First-principles data

| crystal | case | theory | remark | (1+/1−) CTL below the CBM [eV] |
|---|---|---|---|---|
| single Cl-for-O substitution in a low-density model of amorphous InGaZnO4 at 5.53 g/cm³ | O site with d(O–Ga) = 1.86 Å, d(O–Zn) = 1.96 Å, d(O–In) = 2.11 Å in the defect-free cell | DFT (r2SCAN) | a learned potential made the glass; not checked against measurements; one site in one model; in a larger cell the conduction band may take its electrons | -0.42 |